Computed values

cleavage of HCl* to Cl* + H* on Mo(110) with a preadsorbed O adlayer of areal density 10.7 nm⁻², simulation cell of 1.12 nm² in the surface plane / optB88-vdW//rev-vdW-DF2 (remark: the same calculation in rev-vdW-DF2 missed its lab check on clean surfaces' barriers; the layer rearranges into a lower form than its reference; the layer has a lower arrangement that the search missed; the saddle is mainly another motion than the bond's breaking) / reverse reaction barrier with respect to separately adsorbed products: 1.97 eV
the reaction RuCl2(CO)2* → RuCl2(CO)* + CO* on Ru(0001) precovered with 5.9 Cl per nm², 1.02 nm² cell / RPBE//rev-vdW-DF2 (remark: an adsorbed state may be short-lived; the barrier may be too high, as the path starts above the reactants' lowest state; the saddle has no imaginary mode on a rigid slab; the barrier may be too low, as DFT didn't follow the whole path; an earlier saddle may be higher) / reverse reaction barrier with respect to separately adsorbed products: 1.89 eV
the reaction Rh(CO)* → Rh* + CO* on Rh(111) precovered with 9.9 AlCl per nm², 1.01 nm² cell / RPBE//rev-vdW-DF2 (remark: the layer rearranges into a higher form than its reference, and a lower one may exist; an adsorbed state may be short-lived) / reverse reaction barrier with respect to separately adsorbed products: 0.23 eV